Calculated properties

Sr2InNbO6 (P21/c) | PBEsol | computed smallest direct gap: 3.850 eV
ordered AlP0.2As0.2Sb0.6(010) slab (Imm2), 6.3-Å-thick slab | HSE12 | computed smallest direct gap: 1.029 eV
La2SnI2 (P-3m1), sheet, 3 monolayers | HSEsol | computed smallest direct gap: 0.676 eV
Rb2N3I (P4/mbm), (100) surface, 15.5 Å film | PBEsol | computed smallest direct gap: 4.029 eV
In2S3 (Imm2), (110) surface, 11.2 Å film | r²SCAN | computed smallest direct gap: 2.157 eV; vs expt.: bulk In2S3 (β, I41/amd): smallest direct gap 2.03 eV (300 K, optical)
Sr2PtNiO6 (R-3) | HSEsol | computed smallest direct gap: 0.877 eV
Na2CdSTe(11-20) slab (P3m1), 4.6-Å-thick slab | HSE06 | computed smallest direct gap: 2.815 eV
CaYCuTe3 (P2_1/m) | r²SCAN | computed smallest direct gap: 0.662 eV
UO2F2 (R-3m), sheet, 2 monolayers | r2SCAN+D3(BJ) | computed smallest direct gap: 2.777 eV
UBi2O6 (P-3m1) | HSE06 | computed smallest direct gap: 3.399 eV
ordered AlP0.4Sb0.6(11-20) slab (R3m), 6.2-Å-thick slab | r²SCAN | computed smallest direct gap: 0.398 eV
SrGeV2O8(100) slab (C2/m), 12.6-Å-thick slab | PBEsol | computed smallest direct gap: 1.362 eV
RbSrCl2Br (P4/mbm), (101) surface, 4.7 Å film | LDA | computed smallest direct gap: 3.902 eV
ScIn4N5 (Cm) | HSE06 | computed smallest direct gap: 1.438 eV
Mg2SnSiAs4 (I-4), (100) surface, 15.0 Å film | MS2 | computed smallest direct gap: 1.286 eV
ordered Sn0.5Ge0.5O2(100) slab (I4_1md), 9.8-Å-thick slab | HISS | computed smallest direct gap: 3.563 eV